| Compound | Case | Method | Remark | Result |
|---|---|---|---|---|
| amorphous HfO2 with 6.7 OH groups/nm² | surface O atom (bonded to 3 Hf, and to S of the adsorbate; 2.5 Å below the adsorbate-free surface's top heavy atom) beside intact adsorbed SO2, coverage 0.84 per nm² | r2SCAN on r2SCAN+rVV10 geometries | one small patch, and a learned potential made the glass | Q_Bader of O (ground state) -1.30 e; Bader charge on core-ionised O, counting the hole's positive charge -0.79 e |
| hydroxylated α-cristobalite SiO2(101) (single silanols, 4.9 OH/nm²) | surface O atom (bonded to Si, and to Sb of the adsorbate; 0.4 Å below the adsorbate-free surface's top heavy atom) beside the adsorbed product of the step O-SbCl2* + H2O → O-SbCl(OH)* + HCl (earlier: SbCl3 binds at O-H and loses Cl as HCl), coverage 0.61 per nm² | r2SCAN on r2SCAN+rVV10 geometries | the product may have lower forms; less sure, as electrons probably drifted into a level that the hole pulls down | Bader charge on core-ionised O, counting the hole's positive charge -0.85 e |